Calculated properties

At the PBEsol level, PdAuCuIn (space group No. 47) (remark: without LO-TO splitting) shows a maximum zone-center phonon frequency (no LO-TO splitting) of 193 cm^-1.